| Formula | Case | Functional | Remark | Core-level Cl 2p3/2 binding energy (from the Fermi level, calibrated to one measured line) [eV] |
|---|---|---|---|---|
| Ir(111), with a quarter layer of O in fcc hollows (2×2) | Cl atom (bonded to Nb; Cl-Nb 2.34 Å) of intact adsorbed NbCl5, coverage 0.98 per nm² | PBEsol ΔSCF on r²SCAN+rVV10 geometries | its lab check passed, but had no case like this; partly dissociated, with a bond stretched by over 18%; at best metastable, as a reacted form is lower; a bond of the surface opens | 197.41 |
| bare Cu(111) | Cl atom (bonded to 3 Cu of the surface; one of 2 alike) of the adsorbed product of the step MoCl4* → MoCl3* + Cl* (earlier: MoCl5 dissociates at its bond to Cl), coverage 1.14 per nm² | r²SCAN ΔSCF on r²SCAN+rVV10 geometries | its lab check passed, but had no case like this; the product may have lower forms | 198.29 |